Calculated properties

| Crystal | Space group | Case | experimental value | Functional | Remark | Result |
|---|---|---|---|---|---|---|
| hexagonal close-packed iridium | - | neutral O at an interstitial site (O_i), supercell of 36 atoms | - | PBE | - | max. displacement of host atoms 0.394 Å |
| tetragonal CsAs4F13 | I-4 | neutral F vacancy (V_F) (site 2 of 4), supercell size: 36 atoms, reference: pure elements | - | PBEsol | - | formation energy 4.29 eV |
| trigonal ZrSSe | P-3m1 | freestanding sheet, thickness of 2 layers | ZrSSe (P-3m1): band gap 1.46 eV (single crystal, n-type, approximate) | HSE06 | - | computed energy band gap 1.25 eV |
| trigonal ordered InSe0.5S0.5 | P-3m1 | freestanding sheet, number of layers: 1 | - | vdW-DF-cx | doubtful | conduction band minimum below the vacuum level 4.71 eV |
| hexagonal Re2N | P63/mmc | neutral B at an interstitial site (B_i), 24-site supercell, μ_N at the N-rich limit | - | PBE | doubtful: it includes the strain energy of another functional's geometry | formation energy 2.28 eV |
| SiGe | Imm2 | (010) surface, 17.8 Å film, hydrogen-capped | - | PBE | - | ionization potential (IP) 4.47 eV |
| monoclinic Au3CuSn4 | C2/m | (100) slab, 10.8 Å thick film | - | PBEsol | - | density of states within about 0.2 eV of the Fermi energy 0.483 states/eV per atom |
| scheelite zirconium germanate | - | (001) slab, 10.7 Å thick film | - | PET-OMAD-S (machine-learned potential) | - | surface energy per unit area 1.07 J m-2 |
| B20 manganese monosilicide | - | (001) slab, 4.5 Å thick film | - | WC | - | density of states within about 0.2 eV of the Fermi energy 0.627 states/eV per atom; electron spin polarization in an energy window around E_F -23.70 %; maximum atom-resolved spin moment 2.977 μ_B |
| AlBN2 | P-4m2 | O substituting for N, 1 in 16 | - | PBE | - | total spin magnetic moment of the cell 0.969 μ_B; maximum atom-resolved spin moment 0.593 μ_B |
| InN (indium nitride) | - | film with its surfaces parallel to the (11-20) planes, thickness ~7 Å, Sc replacing the outermost In atoms | - | PBEsol | - | ionization potential (IP) 3.78 eV |
| CuAlCr4S8 | I-4m2 | Mn substituting for Cr, 1 in 8 | - | r2SCAN+rVV10 | - | total spin magnetic moment of the cell 23 μ_B; maximum atom-resolved spin moment 2.750 μ_B |